DFT results

formula; space group; system; method; remark; result
amorphous HfO2 with 6.7 OH per nm²; -; "MoO2Cl2 adsorbed on a full inhibitor layer of ethanol (bound by EtOH + OH* → C2H5O* + H2O; 5.9 per nm²), 1.19 nm² cell"; transition-state theory on optB88-vdW//r2SCAN+rVV10; "not checked against measurements; one patch of a glass that a learned potential made; with estimated vibrations"; "log10(k_des/s⁻¹) for molecular desorption at 250 °C 11.1; log10(k_des/s⁻¹) for molecular desorption at 400 °C 12.3; log10(k_des/s⁻¹) for molecular desorption at 550 °C 13.1"
wurtzite AlN with Zn on 8.33% of the cation sites and Hf on 8.33% of the cation sites; -; (0001) film at +3% biaxial strain, one quasi-random Al40Zn4Hf4N48 cell, single domain; r2SCAN+rVV10; not checked against measurements; "C11 318 GPa; C12 108 GPa; C13 113 GPa; C33 239 GPa; C44 119 GPa"
InGaZnO4 in a low-density amorphous state at 5.53 g/cm³; -; "In atom (bonded to 5 O; 2.81 Å from the defect) at an O vacancy holding one H (charge -1; as H on metal; the missing O was bonded to 3 In and 1 Ga; nearest metals Zn at 1.4 Å, In at 1.8 Å, In at 2.3 Å, Ga at 3.0 Å and Ga at 3.5 Å)"; DFT-r2SCAN; "such values missed their lab check, which had only other elements; a learned potential made the glass; metals trap two of the electrons, and in HSE06 such forms are almost never as stable as charge +1; includes a lasting rearrangement of the glass; the sign means little, as η is near 1"; "¹¹⁵In nuclear quadrupole coupling constant (C_Q) -194 MHz; electric field gradient asymmetry parameter 0.96"
(101) surface of α-cristobalite SiO2 with a single-silanol density of 4.9 nm⁻²; -; "etch step (*O)HfF3 + HCl(g) → *OH + HfClF3(g) (HCl breaking the last Hf-O back bond; once the site has reacted with 2 HF; Hf in place of the reacting Si atom; the site also has a dative bond to *OH), periodic slab with a lateral area of 1.63 nm²"; HSE06-D3(BJ)//r2SCAN+rVV10 with a ωB97M-V cluster correction; "r2SCAN+rVV10 missed its lab check on barriers; a higher saddle may lie on the way; the products lie above the transition state; the reference surface relaxed to a lower form; the saddle covers only a later part of the step"; "E(TS) − E(adsorbed reactants) 0.70 eV; transition-state energy relative to the separated reactants 0.40 eV; overall energy barrier (largest increase from any state to a subsequent one, including desorption) 1.67 eV"
Mn in the Σ = 5 (310) symmetric tilt boundary of fcc Rh, tilt axis [001]; -; boundary loaded with 1.09 solute atoms per nm²; RPBE; "the same calculation in r2SCAN missed its lab check; the functionals disagree on the sign"; strongest-binding-site segregation energy, relative to the most stable site in bulk Rh (negative if bound) -0.05 eV
substitutional Al on the Mo site in freestanding 2H-MoSe2 monolayer; -; -; r2SCAN+rVV10; not checked against measurements; formation energy in the neutral charge state with chemical potentials from fcc Al and bcc Mo 2.69 eV
OsAl; Pm-3m, no. 221; Cl_i defect, P_HCl = P_H2 = 1 bar, solid solution only, compounds not considered; DFT-r2SCAN; not checked against measurements; "log₁₀ solubility of Cl (Cl/host atomic ratio) at 100 °C -99.4; log₁₀ solubility of Cl (Cl/host atomic ratio) at 400 °C -57.4; log₁₀ solubility of Cl (Cl/host atomic ratio) at 800 °C -37.9"
the reaction Hf(NH2)I2* → Hf(HI)(NH)I* on Hf/N-terminated HfN(100); -; -; rev-vdW-DF2; the program warned about an electronic state; "length of the breaking N-H bond in the transition state 2.53 angstrom; transition-state I–H distance for the bond being formed 1.64 angstrom; absolute value of the transition-state imaginary frequency, frozen slab 310 cm^-1; transition-state net Bader charge of the adsorbate -0.55 e; zero-point energy correction to the forward activation energy -0.19 eV"
CHCCCHC/C49-TiSi2(021) (Si-terminated, a < c < b); -; -; rev-vdW-DF2; the surface itself rearranges; "net Bader charge of the adsorbate -4.12 e; ΔΦ upon adsorption (1 adsorbate per 1.36 nm²) -0.22 eV; maximum harmonic vibrational wavenumber of the adsorbate 3024 cm^-1"
•Si≡N3 defect near the interface of Si3N4 on polar-face GaN; -; 5.1 Å into the amorphous Si3N4 from interface 2, the N face, (000-1), of GaN against Si3N4, total charge 0, reaction: Si-H + H′2 → Si-H′ + HH′; RPBE; "one path at one site in one model; a route with other bond changes is lower; not checked against measurements"; transition state (TS) energy with the non-interacting neutral passivated defect and H2 gas molecule as the reference 3.22 eV
cleavage of the Si–Br bond by water, assisted by NH3, in the Si(SiH3)3–Br cluster model of halogen-etched silicon in aqueous solution; -; 1 M etchant, +3 explicit H2O, direct reaction, no adduct formed; PBE0-D3(BJ)/SMD//B3LYP-D4; "this method missed its lab check; no saddle was found, so a constrained structure stands in for it"; ΔG‡ relative to separated reactants (Si-O forming, Si-Br breaking, H transfer, 25 °C) 31.9 kJ/mol
m-ZrO2; -; Te_O defect, at the O site with 4 Zr neighbors (average distance 2.21 Å), spin moment 0 μB in the +6 charge state and 1 μB in the +5 charge state; HISS + one-dimensional multiphonon theory with HSE06 coupling; "it has rearranged away from the named sites; one charge is never the lowest (negative U); an unsure charge correction; one vibration describes it poorly; the host also self-traps holes; the repulsion is overstated; such values missed their lab check badly, and real capture can be far faster"; σp (direct multiphonon, 300 K, q = +5) 1.4e-23 cm²
Co in the Σ = 5 (210) symmetric tilt boundary of fcc Cu, tilt axis [001]; -; substitutional (Cu replaced), solute loading 7.0 atoms per nm²; LDA + Landauer transport; "the same calculation in r2SCAN missed its lab check on pure metals' clean boundaries; the solute hardly binds there; the solute's site lies off the boundary plane; the functionals differ widely on the added resistance; what a magnetic solute adds depends strongly on the functional"; "specific resistance for spin-up electrons 0.433 fΩ m²; RA of the spin-down channel alone 2.45 fΩ m²"
amorphous indium gallium zinc oxide with an atomic ratio of In:Ga:Zn = 2:1:1; -; "O atom (bonded to 1 In, 1 Ga and 2 Zn; 2.73 Å from the defect) at an O vacancy holding two H (charge 0; as two H on metals; the missing O was bonded to 2 In and 2 Zn; nearest metals Zn at 2.0 Å, In at 2.1 Å, In at 2.2 Å, Zn at 2.5 Å and Zn at 3.4 Å)"; LAK on r2SCAN geometries; "such values missed their lab check; a learned potential made the glass"; electric quadrupole coupling constant C_Q of the O-17 nucleus 1.60 MHz
amorphous indium gallium zinc oxide with an atomic ratio of In:Ga:Zn = 5:1:6; -; Zn atom (bonded to 4 O at 1.97 to 2.00 Å), no defects, quench #3; LAK on r2SCAN geometries; "such values missed their lab check; a learned potential made the glass"; ⁶⁷Zn quadrupolar coupling constant C_Q 11.3 MHz
Al(C2H5)F adspecies on the Al termination of Al3Ta(110); -; -; RPBE//rev-vdW-DF2; the same calculation in rev-vdW-DF2 missed its lab check; E_f (vs. Al(s), CH4(g), HF(g), H2(g)) -0.21 eV
the reaction cyclo[CH2CH2CHCHCH]* → CpH* + H* on Ru(10-11); -; -; rev-vdW-DF2; -; "length of the breaking C-H bond in the transition state 1.52 angstrom; absolute value of the transition-state imaginary frequency, frozen slab 861 cm^-1; transition-state net Bader charge of the adsorbate -0.40 e; zero-point energy correction to the forward activation energy -0.10 eV"
surface reaction CH3CHCH3* → CH3CHCH2* + H* on the Al-terminated γ-TiAl(110) surface; -; -; optB88-vdW//rev-vdW-DF2; not checked against measurements; reaction energy with each species adsorbed separately 0.05 eV
substrate-free Hf0.5Zr0.5O2 film with a thickness of 8 cation layers, cut parallel to the (011) plane of the polar Pca21 crystal; -; c-axis polarization, alternating hafnium and zirconium planes, H2O uptake of 1 per 37 Å² per side; r2SCAN+rVV10; "not checked against measurements; it may have no barrier to the lower form; only metastable"; "mean metal–OH distance for OH bonded to 2 metal atoms at the negative polar face 2.21 angstrom; mean Bader charge on OH bonded to 2 cations at the negative polar face -0.71 e"
Cu3Al; Pmmn, no. 59; 0.2 at.% Al excess, a < b; r2SCAN + dilute-defect thermodynamics; this method missed its lab check on diffusion in compounds; "apparent activation energy for a-axis diffusion by the Al vacancy mechanism at 300 °C, vacancy formation plus migration 2.74 eV; apparent activation energy for a-axis diffusion by the Cu vacancy mechanism at 300 °C, vacancy formation plus migration 1.84 eV; effective activation energy for diffusion along a via the Cu antisite-vacancy pair at 300 °C (formation + migration) 3.25 eV; effective activation energy for Cu interstitial-mediated diffusion along the a axis at 300 °C (formation + migration) 3.43 eV"
gaseous CF3CF2CH3; -; name: 1,1,1,2,2-pentafluoropropane; PBE0-D3(BJ)//ωB97X-D3(BJ); "not checked against measurements; the ion is at best metastable"; "adiabatic electron affinity with substantial bond lengthening in the anion -0.85 eV; vertical electron detachment energy of the strongly stretched anion 2.43 eV"
gas-phase EI fragmentation SOCl2 + e⁻ → [SCl2]⁺ + O + 2e⁻; -; -; r2SCAN-D4//ωB97X-D3(BJ); not checked against measurements; thermochemical threshold at 0 K 13.87 eV
bare Ge(100), with buckled dimers (p(2×2)); -; band of the Ge-Cl stretch of Cl bonded to Ge (one mode per cell) at the reacting site after the step HfCl4 → HfCl3* + Cl*, 1.3 nm² cell; r2SCAN+rVV10; "not checked against measurements; this method's intensities are noisy on Si and Ge, and weak ones by twofold or more; the product may have lower forms"; IR intensity per cell with the field normal to the surface 3.7 km/mol
a free-standing (110) film of 8 cation layers cut from cubic (fluorite, Fm-3m) CeO2; -; with 1 H2O taken up on each face per 42 Å² cell; r2SCAN+rVV10; "not checked against measurements; sensitive to the arrangement of H"; "interlayer separation Δz between cation planes 1 and 2 (plane 1 on the higher-vacuum-level side) 1.810 angstrom; interlayer separation Δz between cation planes 2 and 3 (plane 1 on the higher-vacuum-level side) 1.970 angstrom; interlayer separation Δz between cation planes 3 and 4 (plane 1 on the higher-vacuum-level side) 1.896 angstrom; interlayer separation Δz between cation planes 4 and 5 (plane 1 on the higher-vacuum-level side) 1.937 angstrom; interlayer separation Δz between cation planes 5 and 6 (plane 1 on the higher-vacuum-level side) 1.896 angstrom; interlayer separation Δz between cation planes 6 and 7 (plane 1 on the higher-vacuum-level side) 1.971 angstrom"
gas-phase reaction CoI2 + SiH4 → CoHI + SiH3I; -; -; r2SCAN-D4//PBE0-D3(BJ); "not checked against measurements; spin-orbit coupling is treated only roughly"; enthalpy of reaction at 298 K 117.8 kJ/mol
monoclinic ZrO2(010) sandwiched between TiN(001) electrodes with an excess of 5.5 O atoms/nm²; -; "O atom (bonded to 1 Ti at 1.85 Å and 2 Zr at 2.11 to 2.29 Å; 1.1 Å from the defect's centre; 2.0 Å into the monoclinic ZrO2(010) from the electrode's outer plane) at an O vacancy (2.0 Å into the monoclinic ZrO2(010) from the electrode's outer plane) in a stack"; PBEsol ΔSCF on r2SCAN geometries; "atoms' shifts narrowly missed their lab check; one small model of the interface; includes a wider rearrangement of the stack; atoms move off their sites; the defect has rebonded away from its first site"; "O 1s CLS vs. the same atom with the defect absent 0.19 eV; initial-state O 1s binding energy shift relative to the same atom in the defect-free structure 0.26 eV; contribution of final-state screening to the oxygen 1s XPS shift compared with the same atom without the defect -0.07 eV"
N_O in amorphous In-Ga oxide (In:Ga = 1:5); -; on a host O site, original nearest neighbours Ga (1.85 Å), Ga (1.86 Å) and In (2.18 Å); DD-PBE0; "a learned potential made the glass; not checked against measurements, and a related check on crystals missed; a single hole may be bound too weakly; one site in one model"; effective U of the defect 0.21 eV
tetragonal P42/nmc HfO2 with Ca substituting 6.25% of the cation sites and charge-compensating vacancies on 3.12% of the O sites; -; zero stress, one Hf30Ca2O62 special quasirandom structure (SQS); r2SCAN+rVV10; the tetragonal cell is distorted, and is tetragonal only on average; "mean net Bader charge of Ca 1.60 e; mean net Bader charge of Hf 2.73 e; mean net Bader charge of O -1.37 e"
single Zr vacancy on Zr3Al(110) (L12 structure, Al/Zr termination); -; unreconstructed, termination with the lowest surface energy; RPBE; "the same calculation in r2SCAN missed its lab check on pure metals' adatoms; its lowest form is Al vacancy plus Al on Zr's site; this ideal face wouldn't be stable in equilibrium"; "hopping barrier along [001] 1.55 eV; Q∥ (E_f + Em) for diffusion parallel to [001], stoichiometric crystal at 300 °C 1.81 eV; migration energy barrier Em along [001] with respect to the path's lowest metastable configuration 1.27 eV; hopping barrier across [001] 2.07 eV; activation energy Q for diffusion transverse to [001], formation plus migration, at exact stoichiometry and 300 °C 2.33 eV; diffusion barrier across [001] measured from the lowest-energy metastable state on the pathway 1.79 eV"
N2O adsorbed at the a-Al2O3 surface with an F density of 7.2 per nm²; -; undissociated, 0.90 molecules/nm²; rev-vdW-DF2//r2SCAN+rVV10; "not checked against measurements; one small patch, and a learned potential made the glass; the surface is metastable, as it has a lower form"; E_ads (negative for stable adsorption) -0.48 eV
the reaction Mo((CH3)3CN)2(N(CH3)2)2* + O* → Mo((CH3)3CN)2(CH3NCH2)(N(CH3)2)* + OH* on Mo(110); -; -; rev-vdW-DF2; -; "length of the breaking C-H bond in the transition state 1.51 angstrom; transition-state H–O distance for the bond being formed 1.20 angstrom; absolute value of the transition-state imaginary frequency, frozen slab 1215 cm^-1; transition-state net Bader charge of the adsorbate -2.55 e; zero-point energy correction to the forward activation energy -0.14 eV"
gas-phase dissociative electron attachment e⁻ + Se(SiMe3) → Se⁻ + SiMe3; -; -; CCSD(T)//ωB97X-D3(BJ); not checked against measurements; thermochemical threshold at 0 K 1.44 eV